{"formula": "PdNi₉Al₂", "sg": "#123", "case": "(001) plane strained biaxially by -3%, remaining dimensions unchanged", "xc": "EAM (force field)", "total energy per atom referenced to zero strain [meV per atom]": 22.17, "average in-plane stress (tensile positive) [GPa]": -10.85}
{"formula": "ZnCdGeSiO₆", "sg": "#146", "case": "[0001] axis strained uniaxially by +3%", "xc": "DFT (r2SCAN)", "total energy per atom referenced to zero strain [meV per atom]": 4.190, "uniaxial normal stress (compression negative) [GPa]": 4.015}
{"formula": "PbSiO₃", "sg": "#221", "case": "[001]–[110] shear strain: +4.5%", "xc": "r2SCAN+D3(BJ)", "total energy per atom referenced to zero strain [meV per atom]": 14.79, "σ_shear [GPa]": 10.52}
{"formula": "BaCuF₄", "sg": "#36", "case": "[100] axis strained uniaxially by -2%", "xc": "PET-OMat-S (machine-learned potential)", "total energy per atom referenced to zero strain [meV per atom]": 0.472, "uniaxial normal stress (compression negative) [GPa]": -0.483}
{"formula": "Sn₃SSe₅", "case": "sheet, under an in-plane biaxial strain of +1%", "xc": "PET-OMAD-S (machine-learned potential)", "total energy per atom referenced to zero strain [meV per atom]": 1.959, "mean in-plane 2D stress (positive = tensile) [N/m]": 0.740}
{"formula": "MnNiF₄", "sg": "#65", "case": "+0.75% (100) biaxial strain", "xc": "MACE-MPA-0 (machine-learned potential)", "total energy per atom referenced to zero strain [meV per atom]": 1.119, "average in-plane stress (tensile positive) [GPa]": 1.842}
{"formula": "Hf₂Ti₅N₇", "sg": "#71", "case": "-2.4% (001) biaxial strain", "xc": "GFN1-xTB (tight binding)", "total energy per atom referenced to zero strain [meV per atom]": 12.51, "average in-plane stress (tensile positive) [GPa]": -10.17}
{"formula": "In2AlAs2Sb", "sg": "P3m1", "case": "-2.4% biaxial strain in the (0001) plane", "xc": "DFT-PBEsol", "total energy per atom referenced to zero strain [meV per atom]": 11.77, "average in-plane stress (tensile positive) [GPa]": -2.841}
{"formula": "SrAuBi", "sg": "#194", "case": "+0.5% (10-10) biaxial strain", "xc": "DFT-PBE", "total energy per atom referenced to zero strain [meV per atom]": 0.261, "average in-plane stress (tensile positive) [GPa]": 0.330}
{"formula": "NiSi2", "sg": "Fm-3m", "case": "-2% uniaxial strain along [110]", "xc": "PET-MAD-S 1.6 (machine-learned potential)", "total energy per atom referenced to zero strain [meV per atom]": 3.817, "uniaxial normal stress (compression negative) [GPa]": -4.708}
{"formula": "Ga₃Al₃P₄As₂", "sg": "#25", "case": "[010] axis strained uniaxially by +2%", "xc": "DFT-PBE", "total energy per atom referenced to zero strain [meV per atom]": 3.085, "uniaxial normal stress (compression negative) [GPa]": 2.322}
{"formula": "Fe₃Co₂Ni₇", "sg": "#115", "case": "-2.4% (001) biaxial strain", "xc": "MEAM (force field)", "total energy per atom referenced to zero strain [meV per atom]": 12.15, "average in-plane stress (tensile positive) [GPa]": -7.513}
{"formula": "Hg₅SSe₄", "sg": "#160", "case": "[0001] axis strained uniaxially by +1%", "xc": "DFT (r2SCAN)", "total energy per atom referenced to zero strain [meV per atom]": 0.496, "uniaxial normal stress (compression negative) [GPa]": 0.556}
{"formula": "FeB", "sg": "Pnma", "case": "+1% uniaxial strain along [001]", "xc": "MACE-MPA-0 (machine-learned potential)", "total energy per atom referenced to zero strain [meV per atom]": 0.873, "uniaxial normal stress (compression negative) [GPa]": 3.559}
{"formula": "Hf₃Ti₂NbN₆", "sg": "#38", "case": "[100] axis strained uniaxially by +4.5%", "xc": "PET-MAD-S 1.6 (machine-learned potential)", "total energy per atom referenced to zero strain [meV per atom]": 29.21, "uniaxial normal stress (compression negative) [GPa]": 17.64}
{"formula": "Ge₄SSe₂Te", "sg": "#6", "case": "[100] axis strained uniaxially by -1.5%", "xc": "r2SCAN+rVV10", "total energy per atom referenced to zero strain [meV per atom]": 0.409, "uniaxial normal stress (compression negative) [GPa]": -0.321}